Within SevenNet-0 (machine-learned potential), Co4 Mo1 Nb1 (P-3m1) is found to have a B_0 of 216 GPa.

Ag1 Be1 Cl4 Cu1 (I-4) was studied in r2SCAN meta-GGA, where its B_0 equals 25 GPa.

Ti2MoWGe4Si4 (C222) was studied in DFT (PBEsol), where its B_0 equals 166 GPa.

Within EAM (force field), Al3 Fe8 (R-3m) is found to have a B_0 of 144 GPa.